First-principles data

Q: What does LAK on r2SCAN geometries give for a Ga atom (neighbours O at 1.82, 1.86 and 1.93 Å; nearest metal Zn at 2.57 Å; 1.89 Å from the defect) with the most spin in its sphere at an O vacancy holding one H (charge 0; as H on metal; the missing O was bonded to 1 Ga and 2 Zn; nearest metals Zn at 1.6 Å, Ga at 1.9 Å, Zn at 1.9 Å, Zn at 3.1 Å and Zn at 3.5 Å) in amorphous Ga-Zn oxide (Ga:Zn = 1:5) (remark: a learned potential made the glass; it may ionize in a larger cell; this form is never the stable one in HSE06)?
A: The s-orbital spin population in the atom's PAW sphere is 0.112 electrons, the np↑ − np↓ within the atomic PAW sphere is 0.118 electrons and the d-orbital spin population in the atom's PAW sphere is 0.011 electrons.

Task: estimate the LAK on r2SCAN geometries result for a Zn atom (bonded to 5 O; 2.50 Å from the defect) at interstitial H (charge +1; as a hydroxyl; nearest metals Zn at 2.3 Å, Zn at 2.4 Å, Zn at 2.5 Å, Ga at 2.6 Å and In at 2.9 Å) in a-InGaZnO4 obtained at a quenching rate of 3 K ps⁻¹ (remark: such values missed their lab check; a learned potential made the glass; includes a lasting rearrangement of the glass; the sign means little, as η is near 1).
Answer: ⁶⁷Zn C_Q -11.1 MHz